When BNaO8Si3 (P-1) is calculated with r2SCAN meta-GGA, the electronic part of the relative permittivity (εel) is 2.46, the minimum optical vibrational frequency is 84 1/cm, the highest phonon frequency at Γ with the non-analytical term correction is 1252 1/cm and the Pekar factor 1/ε∞ − 1/ε_0 is 0.233.

When RbBiTi2O6 (rubidium bismuth titanium oxide) (Pm) is calculated with DFT-LDA, the electronic part of the relative permittivity (εel) is 6.42, the lowest optical phonon frequency at Γ is -70 1/cm and the highest phonon frequency at Γ with the non-analytical term correction is 854 1/cm.

We ran r2SCAN meta-GGA on beta2-F6Na2Th and found that its electronic part of the relative permittivity (εel) is 2.29, its lowest optical phonon frequency at Γ is 52 1/cm, its highest phonon frequency at Γ with the non-analytical term correction is 475 1/cm and its average frequency ω_avg of the polar lattice vibrations is 70 1/cm.

When Sb2S3 (P21/m) is calculated with r2SCAN meta-GGA, the electronic part of the relative permittivity (εel) is 9.56, the lowest optical phonon frequency at Γ is 41 1/cm, the highest phonon frequency at Γ with the non-analytical term correction is 353 1/cm and the average frequency ω_avg of the polar lattice vibrations is 53 1/cm. When Sb2S3 (phase not stated) is measured, the electronic permittivity is 9.5 (single crystal, along c, 90 K, far-infrared reflectivity).

We ran r2SCAN meta-GGA on AgC4N3 (Cmcm) and found that its electronic part of the relative permittivity (εel) is 2.57, its lowest optical phonon frequency at Γ is -13 1/cm and its highest phonon frequency at Γ with the non-analytical term correction is 2310 1/cm.

When BiI4NaO12 (P21212) is calculated with r2SCAN meta-GGA, the electronic part of the relative permittivity (εel) is 4.55.

We ran r2SCAN meta-GGA on AgCN (R3m) and found that its electronic part of the relative permittivity (εel) is 3.35, its lowest optical phonon frequency at Γ is 132 1/cm and its highest phonon frequency at Γ with the non-analytical term correction is 2228 1/cm.

When α-BLi3N2 is calculated with r2SCAN meta-GGA, the electronic part of the relative permittivity (εel) is 3.64, the lowest optical phonon frequency at Γ is 98 1/cm, the highest phonon frequency at Γ with the non-analytical term correction is 1797 1/cm, the ω_min of the polar optical modes is 138 1/cm and the birefringence in the static limit is 2.23.

When La3O6Sb (Cmc21) is calculated with HSE06 hybrid DFT, the electronic part of the relative permittivity (εel) is 4.02, the lowest optical phonon frequency at Γ is -53 1/cm and the highest phonon frequency at Γ with the non-analytical term correction is 674 1/cm.

When LiCa2ScSe4 (lithium calcium scandium selenide) (Cmmm) is calculated with r2SCAN meta-GGA, the electronic part of the relative permittivity (εel) is 5.88.

When Sr5Ag2O8 (strontium silver oxide) (I4/mmm) is calculated with r2SCAN meta-GGA, the electronic part of the relative permittivity (εel) is 4.54, the lowest optical phonon frequency at Γ is 79 1/cm and the highest phonon frequency at Γ with the non-analytical term correction is 601 1/cm.

We ran HSE06 hybrid DFT on Na2O2 (sodium oxide) (P-62m) and found that its electronic part of the relative permittivity (εel) is 2.26, its lowest optical phonon frequency at Γ is 147 1/cm and its highest phonon frequency at Γ with the non-analytical term correction is 919 1/cm.

We ran r2SCAN meta-GGA on P4PdS5 (Pbca) and found that its electronic part of the relative permittivity (εel) is 6.44.

We ran r2SCAN meta-GGA on NaRaF3 (sodium radium fluoride) (R-3c) and found that its electronic part of the relative permittivity (εel) is 2.38.

When Au2BrF (Cmm2) is calculated with r2SCAN meta-GGA, the electronic part of the relative permittivity (εel) is 6.26.

When Na2BeF4 (sodium beryllium fluoride) (P21/c) is calculated with r2SCAN meta-GGA, the electronic part of the relative permittivity (εel) is 1.75, the minimum optical vibrational frequency is 81 1/cm, the highest phonon frequency at Γ with the non-analytical term correction is 948 1/cm and the Pekar factor 1/ε∞ − 1/ε_0 is 0.348.

We ran r2SCAN meta-GGA on Cu2CoRhO4 (copper cobalt rhodium oxide) (C2/m) and found that its electronic part of the relative permittivity (εel) is 10.29, its lowest optical phonon frequency at Γ is 103 1/cm, its highest phonon frequency at Γ with the non-analytical term correction is 727 1/cm and its average frequency ω_avg of the polar lattice vibrations is 577 1/cm.

We ran r2SCAN meta-GGA on KGa2AlF6 (potassium gallium aluminum fluoride) (Fm-3m) and found that its electronic part of the relative permittivity (εel) is 2.79, its lowest optical phonon frequency at Γ is -104 1/cm and its highest phonon frequency at Γ with the non-analytical term correction is 646 1/cm.

When CHgNS (C2/m) is calculated with r2SCAN meta-GGA, the electronic part of the relative permittivity (εel) is 4.72.

When AuScS2 (gold scandium sulfide) (R-3m) is calculated with r2SCAN meta-GGA, the electronic part of the relative permittivity (εel) is 7.15, the lowest optical phonon frequency at Γ is 77 1/cm and the highest phonon frequency at Γ with the non-analytical term correction is 424 1/cm.

When GeN3Ta (C2/m) is calculated with r2SCAN meta-GGA, the electronic part of the relative permittivity (εel) is 8.26, the lowest optical phonon frequency at Γ is -37 1/cm and the highest phonon frequency at Γ with the non-analytical term correction is 881 1/cm.

When Hf2ZrSe6 (hafnium zirconium selenide) (P-31m) is calculated with r2SCAN meta-GGA, the electronic part of the relative permittivity (εel) is 9.15, the minimum optical vibrational frequency is 55 1/cm, the highest phonon frequency at Γ with the non-analytical term correction is 241 1/cm, the maximum principal refractive index n_max is 3.34 and the largest principal component of the Born dynamical charge on zirconium is 7.22 e.

We ran r2SCAN meta-GGA on MgCdSnSe4 (magnesium cadmium tin selenide) (Pnma) and found that its electronic part of the relative permittivity (εel) is 7.06, its lowest optical phonon frequency at Γ is 27 1/cm and its highest phonon frequency at Γ with the non-analytical term correction is 281 1/cm.

We ran r2SCAN meta-GGA on Ba2ScPaO6 (barium scandium protactinium oxide) (I4/m) and found that its electronic part of the relative permittivity (εel) is 4.32, its lowest optical phonon frequency at Γ is -13 1/cm and its highest phonon frequency at Γ with the non-analytical term correction is 756 1/cm.

When LaTiTaO6 (lanthanum titanium tantalum oxide) (P312) is calculated with r2SCAN meta-GGA, the electronic part of the relative permittivity (εel) is 4.54, the lowest optical phonon frequency at Γ is -17 1/cm and the highest phonon frequency at Γ with the non-analytical term correction is 757 1/cm.

We ran r2SCAN meta-GGA on scheelite-type AsO4Y (I41/a) and found that its electronic part of the relative permittivity (εel) is 3.69, its lowest optical phonon frequency at Γ is 157 1/cm, its highest phonon frequency at Γ with the non-analytical term correction is 892 1/cm and its average frequency ω_avg of the polar lattice vibrations is 227 1/cm.

When NaAlF4 (Pnc2) is calculated with r2SCAN meta-GGA, the electronic part of the relative permittivity (εel) is 1.86, the minimum optical vibrational frequency is 89 1/cm, the highest phonon frequency at Γ with the non-analytical term correction is 834 1/cm and the Pekar factor 1/ε∞ − 1/ε_0 is 0.378.

We ran r2SCAN meta-GGA on O6SbScSr2 (P21/c) and found that its electronic part of the relative permittivity (εel) is 3.90, its lowest optical phonon frequency at Γ is 75 1/cm, its highest phonon frequency at Γ with the non-analytical term correction is 778 1/cm and its average frequency ω_avg of the polar lattice vibrations is 179 1/cm.

We ran r2SCAN meta-GGA on C4N4NiZn (P42/mcm) and found that its electronic part of the relative permittivity (εel) is 2.68, its lowest optical phonon frequency at Γ is 53 1/cm and its highest phonon frequency at Γ with the non-analytical term correction is 2273 1/cm.

We ran HSE06 hybrid DFT on BLiN2Na2 (I4/mmm) and found that its electronic part of the relative permittivity (εel) is 3.24, its lowest optical phonon frequency at Γ is 180 1/cm and its highest phonon frequency at Γ with the non-analytical term correction is 1794 1/cm.

When KGaS2 (potassium gallium sulfide) (R-3m) is calculated with r2SCAN meta-GGA, the electronic part of the relative permittivity (εel) is 5.41, the lowest optical phonon frequency at Γ is 98 1/cm, the highest phonon frequency at Γ with the non-analytical term correction is 339 1/cm, the ω_min of the polar optical modes is 98 1/cm and the birefringence in the static limit is 1.65.

We ran r2SCAN meta-GGA on Ga2O3 (gallium oxide) (R3m) and found that its electronic part of the relative permittivity (εel) is 3.96. As measured, Ga2O3 (C2/m) has an electronic permittivity of 3.72 (square of refractive index).